At the B2GP-PLYP-D3(BJ)//ωB97X-D3(BJ) level, the gas-phase dissociative ionization e⁻ + CH2Ph → C7H6⁺ (SMILES [CH]c1ccccc1) + H + 2 e⁻ (parent molecule: benzyl radical) (remark: not checked against measurements; spin-contaminated) shows a thermochemical threshold at 0 K of 11.89 eV.
According to PBE0-D3(BJ)//ωB97X-D3(BJ), the gas-phase ion-pair formation e⁻ + SnF(NH2)3 → Sn(NH2)3⁺ + F⁻ + e⁻ (remark: not checked against measurements; a structure keeps a stray imaginary mode) has a thermochemical threshold at 0 K of 8.23 eV.
At the PBE0-D3(BJ)//ωB97X-D3(BJ) level, the gas-phase ion-pair formation e⁻ + Rh(EtCp)(C2H4)2 → Rh(EtCp)(C2H4)⁻ + C2H4⁺ + e⁻ (remark: not checked against measurements) shows a thermochemical threshold at 0 K of 10.96 eV.
According to CCSD(T)//ωB97X-D3(BJ), the gas-phase dissociative electron attachment e⁻ + EtCpH → C5H5⁻ (SMILES [C]1=CC=CC1) + C2H5 (parent molecule: 1-ethylcyclopentadiene) (remark: not checked against measurements) has a thermochemical threshold at 0 K of 3.29 eV.